DFT results

adsorbate layer of CN on Ni$_2$Al$_3$(10$\bar{1}$1) with Al termination, 1.21 nm² cell by rev-vdW-DF2 (remark: the surface itself rearranges) => WF at 9.1 per nm² 6.83 eV, mean net charge per adsorbate from Bader analysis, coverage 9.1 per nm² -1.11 e, WF at 9.9 per nm² 7.22 eV, mean net charge per adsorbate from Bader analysis, coverage 9.9 per nm² -1.15 e
combined attack of HF(aq) and H$_3$O⁺(aq) that cleaves the Si–N bond in silicon nitride modeled as the cluster SiF$_3$-NHSi(NH$_2$)$_3$, 3 further explicit waters, etchant at 1 mol/L, its parts already together, associative path by r²SCAN-D4/SMD//B3LYP-D4 (remark: this method missed its lab check) => relative free energy ΔG of the adduct INT3 at 25 °C with the separated reactants as reference -89.6 kJ/mol, relative Gibbs energy of intermediate 4 (adduct, 25 °C, separated reactants taken as zero) -84.6 kJ/mol, relative Gibbs energy of transition state 5 (Si–N scission, 25 °C, separated reactants = 0) -70.7 kJ/mol, G$_{rel}$ of the product complex (25 °C, reference: infinitely separated reactants) -101.8 kJ/mol
cubic BN, substitutional selenium on the nitrogen site by r²SCAN => r$_{min}$(Se–B), charge state q = +1 1.83 Å, Se off-site displacement, q = +1 0.00 Å
interstitial H near the Ge(001)/GeO$_2$ interface, 7.7 Å into the Ge from interface 2, bonded to 2 Ge at charge +1, bonded to 1 Ge at charge -1 by TASK (remark: one site in one model; its depth differs with its charge; the same calculation in HSE06 missed its lab check) => effective correlation energy U for defect charge q = 0 -0.09 eV
Si–O scission in SiO$_2$ by NH$_2$OH(aq) (attacking atom: O, cluster model: SiF$_3$-OSiH$_3$), 3 further explicit waters, etchant at 1 mol/L, associative path by B3LYP-D4/C-PCM (remark: this method missed its lab check) => Gibbs free energy at 25 °C of the upper point relative to the lower point (points taken from the ωB97M-V barrier) 41.4 kJ/mol
monoclinic HfO2 (space group P21/c), La on Hf's site next to Nb on Hf's site, charge -1, spin 1/2, about C1 symmetry, nucleus: O with 1 Hf at 2.01 Å, 1 Nb at 2.02 Å and 1 La at 2.39 Å, 2.02 Å from the atom with the most spin by HSE => a$_{iso}$(¹⁷O) 3.25 MHz, ¹⁷O anisotropic hfi parameter (A∥ − a)/2 -5.08 MHz, e²qQ/h for ¹⁷O -2.16 MHz, η 0.85, Voronoi spin population of the atom 0.041 electrons, PAW-sphere p spin population of the atom 0.010 electrons
alpha-Al$_2$O$_3$, substitutional arsenic on the oxygen site, net spin 0 μB at charge +3 and 1 μB at charge +2, in a metastable form at charge +3 by HSE (remark: it has rearranged away from the named sites; one charge is never the lowest (negative U)) => trap level E$_t$ − E$_v$ (+3/+2) 2.98 eV, trap depth E$_c$ − E$_t$ (+3/+2) 5.13 eV
C (space group Fd$\bar{3}$m, cubic), complex formed by a carbon self-interstitial and substitutional boron, charge 0, spin 1/2, about Cs symmetry, nucleus: C with 3 C at 1.25 to 1.44 Å and 1 B at 1.89 Å, part of the defect, 1.25 Å from the atom with the most spin by HSE => principal ¹³C hyperfine coupling constant of smallest magnitude -26.7 MHz, ¹³C hyperfine tensor eigenvalue with the second-largest absolute value -30.5 MHz, largest-magnitude principal component of the carbon-13 HFC tensor -46.5 MHz, part of the ¹³C hyperfine constant a$_{iso}$ due to core-electron spin polarization 6.79 MHz
Rh(hfac)(CO)2 adsorbed on Rh(111) precovered with 10.2 Si per nm², 1.57 nm² cell, hfac: hexafluoroacetylacetonate by optB88-vdW//rev-vdW-DF2 (remark: the same calculation in rev-vdW-DF2 missed its lab check on clean surfaces; the surface itself rearranges) => E$_{ad}$ (negative = bound) -3.15 eV
tetragonal TiSrO$_3$, substitutional gold on the titanium site, charge -2, spin 1/2, about C1 symmetry, nucleus: Ti with 6 O at 1.84 to 2.07 Å, 3.87 Å from the atom with the most spin by DD-PBE0 on HSE06 geometries (remark: hardly checked against measurements for such a metal; this charge is never the stable one; some of the distortion may be the host's own) => isotropic hyperfine parameter a for ⁴⁷Ti -5.87 MHz, dipolar hyperfine constant T for ⁴⁷Ti (A∥ = a$_{iso}$ + 2T) -1.28 MHz
acetic acid adsorbed on TiN(111), with a full layer of F in the places of the next N, coverage 1.08 per nm², intact by r²SCAN+rVV10 (remark: not checked against measurements; an idealized termination) => energy of adsorption, negative when adsorption is favorable -0.34 eV
Ni3Al (space group Pm-3m), Br trapped at a vacancy of Ni by r²SCAN (remark: not checked against measurements; run without spin, though r2SCAN would give the crystal moments; the small cell strains the interstitial, raising its energy) => log10 of the vacancy-to-host-atom ratio at which half of the bromine is trapped at 100 °C -63.3, log10 of the vacancy-to-host-atom ratio at which half of the bromine is trapped at 400 °C -35.5, log10 of the vacancy-to-host-atom ratio at which half of the bromine is trapped at 800 °C -22.6
reaction Hf(N(CH3)2)2(NH3)* → Hf(HN(CH3)2)(N(CH3)2)(NH2)* on Hf/N-terminated HfN(100) by r²SCAN+rVV10//rev-vdW-DF2 (remark: the same calculation in rev-vdW-DF2 missed its lab check; further bonds break past the saddle) => forward activation barrier from the adsorbed reactant 0.96 eV
amorphous In-Ga-Zn-O (In:Ga:Zn = 5:1:3), O atom (bonded to 2 In and 2 Zn; 2.80 Å from the defect) at an O vacancy (charge +2; the missing O was bonded to 2 In and 2 Zn; nearest metals In at 2.1 Å, Zn at 2.4 Å, In at 2.6 Å, Zn at 2.8 Å and Zn at 2.8 Å) by r²SCAN (remark: not checked against measurements; a learned potential made the glass; includes a lasting rearrangement of the glass; without the cell's charged background, about 0.2 eV higher per unit of positive charge; with the core hole its sign may differ) => initial-state contribution to the O 1s binding energy shift from the average over O atoms in the defect-free film 0.10 eV, initial-state ΔBE(O 1s) vs. the same atom without the defect 0.03 eV
O-covered NiAl(110) at a coverage of 26.0 O atoms/nm², starting from the clean surface, removal of one surface atom as AlO(g), 0.92 nm² cell by r²SCAN+rVV10 (remark: not checked against measurements; a rebuilt layer, which a real surface needn't reach; an upper bound) => removal energy at the easiest site found, with any ligands taken from the surface 8.17 eV
slab model of the monoclinic ZrO$_2$ (001) surface (P21/c, free-standing, 6 cation layers), 2×1 cell, bare, doped with 2 Nd for Zr and 1 O vacancy per 54 Å² cell, dopants in the outermost cation layer by r²SCAN on r²SCAN+rVV10 geometries (remark: the same calculation in r2SCAN+rVV10 missed its lab check; includes a lasting rearrangement of the host; the doped film is only metastable with the dopants in the middle; includes a rearrangement of a face with the dopants in the middle) => E$_{seg}$, energy with the dopants at the segregated site minus that with them at the film center -0.665 eV per Nd
Zn$_{0.67}$Mg$_{0.33}$O in the NaCl (B1) structure with 8.33% lanthanum on the metal sites and compensating metal vacancies on 4.17% of them, stress-free, one quasi-random Zn26Mg16La4O48 cell by HSE06 on r²SCAN+rVV10 geometries (remark: the same calculation in r2SCAN+rVV10 missed its lab check; a harder search found a lower structure) => ΔE vs. wurtzite (B4) 111.8 meV per formula unit
hydroxylated α-cristobalite SiO$_2$(101) (single silanols, 4.9 OH/nm²), band of the O-H stretch of weakly hydrogen-bonded OH bonded to Si (one mode per cell) at the reacting site after the step O-Mo(NMe2)3* → O-MoH(NMe2)2* + MeN=CH2 (earlier: Mo(NMe2)4 binds at O-H and loses NMe2 as HNMe2), 1.6 nm² cell by rev-vdW-DF2 (remark: the product may have lower forms) => d$_{avg}$ of the bonds involved in the stretching mode 0.999 Å
gas-phase dissociative electron attachment e⁻ + Cr(CO)4(SMe2) → Cr(CO)4⁻ + Me2S by r²SCAN-D4//ωB97X-D3(BJ) (remark: not checked against measurements) => thermochemical onset at 0 K -0.39 eV
fluorinated bixbyite In2O3(111), with 3.4 F per nm², ligand transfer F* + SiHCl(CH3)2 → H* + SiFCl(CH3)2, which hands H to a top In atom (originally bonded to 3 O and 3 F), 1.78 nm² cell by rev-vdW-DF2//r²SCAN+rVV10 (remark: r2SCAN+rVV10 missed its lab check on barriers; the reagent may bind far more strongly at the surface's O) => ΔE‡ relative to the adsorbed state 0.89 eV, overall activation energy with desorption included, taken as the largest climb from any state to a later one 0.89 eV
transition state of the gas-phase reaction Ru(tmm)(CO)2 + HOSiH2OSiH2OH → RuH(OSiH2OSiH2OH)(tmm)(CO)2, triplet path; second reactant: a molecular model of a pair of neighbouring silanols; surface modeled: silica; tmm: trimethylenemethane by ωB97X-D3(BJ) => Mayer bond order (MBO) of the Ru–O bond being formed 0.30
a shorted capacitor of polar (Pca21) Hf0.5Zr0.5O2 (111) between Rh(111) electrodes, 6 cation planes thick, ordered alloy, fcc Rh strained to fit the film, abrupt single-domain model, polarization counted from cubic fluorite, with 1/2 O removed for each outermost cation at its top interface, polarized toward the top interface, at the interface that the polarization points toward by r²SCAN+rVV10 (remark: not checked against measurements) => d(outermost film cations–first electrode plane) 2.39 Å, buckling of the first electrode layer 0.27 Å, electrode Bader charge (half nearest the interface) -4.69 e/nm², average Bader charge of the film's outermost O atoms -1.28 e, largest outward offset of the film's O from its terminal cation layer 0.38 Å
non-crystalline InGaZnO$_4$ formed by cooling at 3 kelvin per picosecond, O atom (bonded to 3 Ga at 1.82 to 2.01 Å), defect-free, quenched sample 6 by LAK on r²SCAN geometries (remark: such values missed their lab check; a learned potential made the glass) => C_Q (e²qQ/h) of ¹⁷O 4.47 MHz
(111) surface of germanium with every outermost atom terminated by a single hydrogen atom, etch step (*Ge)GeF3 + HF(g) + H2O(g) → *GeH + GeF4(g) + H2O(g) (HF breaking the last Ge-Ge back bond, with H2O as the proton's relay; once the site has reacted with 2 HF), 1.25 nm² cell by RPBE//r²SCAN+rVV10 (remark: r2SCAN+rVV10 missed its lab check on barriers; a barrierless path may exist; a better way to the gas may need less; a lower path may exist; other bonds change too; the product probably lies well above its usual form) => effective barrier (largest energy rise from an earlier to a later state along the pathway, including desorption) 2.32 eV